Calculated properties

## SrCuThPS2 [No. 63]
r2SCAN+rVV10 results
crystallographic density Dx: 5.74 g/cm³
atomisation energy per atom: 5.38 eV/atom

## TaBeB [No. 62]
r2SCAN meta-GGA results
atomic volume: 10.1 A^3/atom